Calculated properties

Within rev-vdW-DF2, Al(CH3CH(CH2)CH3)(acac) adsorbed on Al-terminated θ-CuAl2(001) (acac: acetylacetonate) is found to have a work function change on adsorption (one adsorbate per 1.83 nm²) of -0.31 eV and a highest harmonic wavenumber of the adsorbate of 3059 cm-1.
atomic H adsorbed on Al/Ni-terminated NiAl(110) precovered with 12.8 Al per nm² (0.94 nm² of surface per periodic cell) was studied in rev-vdW-DF2, where its work function change on adsorption equals 0.03 eV and its highest harmonic wavenumber of the adsorbate equals 1220 cm-1.